Compound, Symmetry, Case, Theory, Remark, Isotropic ⁶⁹Ga hyperfine coupling a [MHz], Axial ⁶⁹Ga hyperfine coupling b (A∥ = a + 2b) [MHz]
wurtzite GaN, #186, "Re at the Ga position (Re_Ga), charge +1, spin 1/2, about Cs symmetry, nucleus: Ga with 4 N at 1.94 to 1.98 Å, 3.28 Å from the atom with the most spin, mean of 2 alike", DFT-HSE06, the isotropic part lacks core polarization, 39.3, 3.41